Calculated properties

compound, space group, case, method, remark, result
fluorinated α-Al2O3(0001) with 15.3 F/nm², -, "ligand transfer F* + Ga(CH3)3 → CH3* + GaF(CH3)2, which hands CH3 to a top Al atom (originally bonded to 3 O and 3 F), 1.37 nm² cell", rev-vdW-DF2//r2SCAN+rVV10, not checked against measurements; other bonds change too, "net reaction energy including product desorption, relative to the separated reactants 1.50 eV; ΔE_rxn (separated reactants → adsorbed products, before desorption) 0.74 eV; ΔE_des of the gaseous product 0.76 eV"
amorphous HfO2 with an unpassivated surface, -, "etch step *OH + *OH → *O + H2O(g) (H2O forming from OH and a neighbouring OH; once the site has reacted with 2 HCl), 1.19 nm² cell", rev-vdW-DF2//r2SCAN+rVV10, not checked against measurements; one patch of a glass that a learned potential made; other bonds change too; the initial surface may have a lower form, "reaction energy with products at infinite separation, best site found 1.14 eV"
amorphous InGaZnO4 cooled from the melt at 270 K/ps, -, "O atom (neighbours Zn at 1.89 Å (which has 4 O), Zn at 2.00 Å (4 O), Zn at 2.02 Å (4 O), In at 2.23 Å (6 O)), defect-free, quenched sample 1, 1 eV broadening, energy scale calibrated to ZnO's measured peak", r2SCAN with a full core hole, not checked against measurements; a learned potential made the glass, "O K-edge absorption intensity at the top of peak 1 of 3 (as a cross section) 1.08 Mb; O K-edge XANES peak height (absolute cross section, 2nd of 3 peaks) 0.67 Mb; O K-edge XANES intensity at the top of peak 3 of 3 (as a cross section) 0.40 Mb"
non-crystalline SiOCN with 11 atom % H (represented by Si40O40N18C10H14), -, "reaction Si-N + HF → Si-F + H-N of one molecule with one Si-N bond, at one 1.73 Å bond picked for a low transition state, with the attacked Si bonded to 2 O, 1 N and 1 C, and the leaving N to 3 Si at angles of 107° and 135° to the bond", rev-vdW-DF2 on r2SCAN+rVV10 geometries, the same calculation in r2SCAN+rVV10 missed its lab check on reaction energies; the glass is a bond-switching model; the attacked bond doesn't fully break, overall reaction energy from the free gas molecule and guest-free glass to the product (negative if downhill) -0.03 eV
a-InGaO (In:Ga = 1:5), -, "Ga atom (neighbours O at 1.85, 1.85, 1.89 and 2.19 Å; H at 1.69 Å; nearest metal Ga at 2.96 Å; 1.69 Å from the defect) at an O vacancy holding one H (charge 0; as H on metal; the missing O was bonded to 3 Ga; nearest metals Ga at 1.9 Å, Ga at 1.9 Å, Ga at 2.0 Å, Ga at 3.1 Å and Ga at 3.6 Å)", HSE06 on r2SCAN geometries, a learned potential made the glass; this form is never the stable one in HSE06, s-orbital spin population in the atom's PAW sphere 0.008 electrons; p component of the local spin magnetization in the PAW sphere 0.010 electrons; nd↑ − nd↓ in the atom's PAW sphere 0.004 electrons
NH2-terminated α-cristobalite SiO2(101) (4.9 NH2/nm²), -, "band of the symmetric N-H stretch of NH2 bonded to Hf and Si (one mode per cell) at the reacting site after the step N-H* + HfCl4 → N-HfCl3* + HCl, 1.6 nm² cell", HSE06-D3(BJ), such values missed their lab check in r2SCAN+rVV10; one of several forms of this termination; the product may have lower forms, wave number (harmonic) 3427 cm⁻¹
ruthenium aluminide, Pm-3m, "tungsten diffusion via vacancies, on Al's site, paired with a vacancy of Al", RPBE on r2SCAN geometries, not checked against measurements; activation energies built on it missed their lab check, barrier to long-range 3D migration 4.17 eV; energy of the highest solute–vacancy exchange transition state above the lowest-energy solute–vacancy pair 4.17 eV
solid Ir2(cod)2(OEt)2, -, "molecular crystal, space group P2/c, 2 formula units per primitive cell", rev-vdW-DF2, -, average Ir–O bond length 2.088 Å; average Ir–C bond length 2.102 Å; mean bridged Ir-Ir distance 2.852 Å; closest intermolecular H···H contact 2.20 Å; closest intermolecular C···C contact 3.38 Å; shortest intermolecular carbon–hydrogen contact distance 2.91 Å
Al4Ca, I4/mmm, interstitial O, PBEsol + defect scattering theory, not checked against measurements, "Δρ0,avg/c in the dilute limit 27.3 μΩ cm per at.%"
bare W(110), -, "reaction HfCp2Me2 → Hf(C5H5)2Me* + Me* (HfCp2Me2 = bis(cyclopentadienyl)dimethylhafnium) at a full inhibitor layer of acetylacetone (enol) (bound by Hacac → C5H7O2* + ½ H2; 2.7 per nm²), 1.48 nm² cell", rev-vdW-DF2//r2SCAN+rVV10, "not checked against measurements; from a constrained structure, not a true saddle; the inhibitors move aside, over an unknown barrier", "ETS relative to the separated reactants 2.05 eV; ΔE‡ (from the adsorbed state) 2.61 eV; transition-state energy difference between the inhibited and uninhibited surfaces (inhibited − uninhibited, each at its best site) 3.93 eV"
gaseous ZrCp2Me2, -, name: bis(cyclopentadienyl)dimethylzirconium, ωB97M-V//ωB97X-D3(BJ), -, change in cation energy upon geometry optimization from the neutral structure -0.85 eV
4H-silicon carbide, -, "tungsten in an interstitial position (W_{i}), net spin 1 μB at charge +3 and 0 μB at charge +2", HSE06 hybrid DFT, such values missed their lab check, structural relaxation energy of the q = +3 state from the atomic positions of the q = +2 state 0.38 eV; Huang–Rhys factor S for relaxation in charge state +3 from the geometry of charge state +2 11; effective vibrational energy ħΩ of the charge +3 state along the +3/+2 configuration coordinate 29 meV; structural relaxation energy of the q = +2 state from the atomic positions of the q = +3 state 0.42 eV; Huang–Rhys factor S for relaxation in charge state +2 from the geometry of charge state +3 11; effective vibrational energy ħΩ of the charge +2 state along the +3/+2 configuration coordinate 30 meV
CHCHCH* → C2H2* + CH* on N/Ti-terminated TiN(100), -, -, RPBE//rev-vdW-DF2, not checked against measurements, reaction energy for separately adsorbed reactants and products 1.94 eV
nickel, Fm-3m, "fluorine in an interstitial position (F_{i}), ferromagnetic, under 1 bar of F2, if no compound forms", RPBE, not checked against measurements, common logarithm of the equilibrium F-to-host atom ratio in solid solution at 100 °C -27.3; common logarithm of the equilibrium F-to-host atom ratio in solid solution at 400 °C -17.0; common logarithm of the equilibrium F-to-host atom ratio in solid solution at 800 °C -12.2
gaseous tetrakis(tert-butoxo)titanium (Ti(OtBu)4), -, "C atom (bonded to O and 3 C; one of 4 alike), isolated molecule", HSE06 ΔSCF on r2SCAN+rVV10 geometries, -, "C 1s binding energy (referenced to the vacuum level, calibrated to one measured line) 291.84 eV; C 1s XPS peak shift in binding energy, referenced to C with 4 bonded H neighbours in CH4 vapour 0.99 eV"
the reaction Al(CH3CH(CH2)CH3)2(EtCp)* → Al(CH3CH(CH2)CH3)(EtCp)* + CH3CH(CH2)CH3* on Al/Ni-terminated NiAl(110), -, -, RPBE//rev-vdW-DF2, -, "apparent activation barrier, referenced to the gas-phase reactant 1.12 eV"
reaction Mo((CH3)3CN)2(N(CH3)2)2* → Mo(CH3C(CH2)(CH3)N)((CH3)3CN)(N(CH3)2)2* + H* on Mo(110) precovered with 14.3 Zn per nm², -, 1.75 nm² cell, harmonic transition-state theory on RPBE//rev-vdW-DF2, "may be too fast, as any rise to the separated fragments isn't counted", "log10 γ at 300 °C, γ = reaction probability per gas-surface collision -41.7"
the reaction IrF6(g) + 3/2 CH3OH(g) → Ir(s) + 3/2 CO(g) + 6 HF(g), -, -, rev-vdW-DF2, "this method missed its lab check, putting depositions too far uphill", ΔE_elec of reaction -3.62 eV; reaction Gibbs energy at 200 °C with all gaseous species at partial pressures of 1 bar -7.26 eV; reaction Gibbs energy at 300 °C with all gaseous species at partial pressures of 1 bar -7.96 eV; reaction Gibbs energy at 400 °C with all gaseous species at partial pressures of 1 bar -8.66 eV
rs-GaN doped with 2.08 cation% Mg and 2.08 anion% O, -, "stress-free, one quasi-random Ga47MgN47O cell", HSE06 on r2SCAN+rVV10 geometries, not checked against measurements, "VBM relative to wurtzite, aligned at the anions 0.15 eV; conduction-band offset relative to the wurtzite phase, aligned at the anions -1.06 eV"
W-decorated (11-21)[1-100] symmetric tilt grain boundary in hcp Ru, -, "substituting for Ru, 2.39 solute atoms per nm²", r2SCAN + Landauer transport, this method missed its lab check on pure metals' clean boundaries; may not be converged, "increase in resistance-area product over the clean boundary 0.057 fΩ m²; RA 0.453 fΩ m²; mean electron reflection probability 41.5 %; area-normalised Landauer conductance, G/A 0.9163 ×10¹⁵ S/m²"
ceria (cerium dioxide), -, "oxygen-site silicon (SiO), in the growth that favours it most, with chemical potentials relative to the elements of -2.89 eV for Si and -3.28 eV for O", r2SCAN with HSE06 band edges, an unsure finite-size correction; not checked against measurements, "E_f(q = +6, EF = E_VBM) -12.93 eV; defect formation enthalpy with the Fermi energy at midgap -2.04 eV"
amorphous In-Ga-Zn oxide (In:Ga:Zn = 10:1:1), -, "O atom (bonded to 2 In, 1 Ga and 1 Zn; 3.00 Å from the defect) at interstitial H (charge -1; as H on metal; nearest metals Zn at 1.8 Å, In at 2.0 Å, In at 2.1 Å, Zn at 3.2 Å and In at 3.3 Å)", r2SCAN meta-GGA, "such values missed their lab check; a learned potential made the glass; usually not the lowest form at this charge; the sign means little, as η is near 1", nuclear quadrupole coupling constant C_Q of ¹⁷O 2.63 MHz; ηQ 0.98
perovskite cell of 8 SrTiO3 units with 2 of its titanium atoms replaced by zirconium, -, "one quasi-random cell, stress-free, space group Cc, pseudocubic axes a ≤ b ≤ c", r2SCAN+rVV10, "not checked against measurements; the cell is polar, so this may be a frozen ferroelectric's response; omits the quantum motion that keeps real SrTiO3 non-polar; includes local shifts around the defects", ionic polarisation using formal charges 15.2 μC/cm²
zirconium mononitride, Fm-3m, "freestanding (100) thin film (t = 0.69 nm), 3 atomic layers, 300 K, current along [001]", RPBE on rescaled r2SCAN geometries, not checked against measurements, "conductance per unit width in the ballistic limit 8.18 G₀/nm; G_ballistic/A 0.916 ×10¹⁵ S/m²; per-area ballistic conductance ratio (G/A)/(G/A)_bulk 0.889; relative conductivity σ/σ_bulk (constant-τ approximation, same τ for both) 0.781"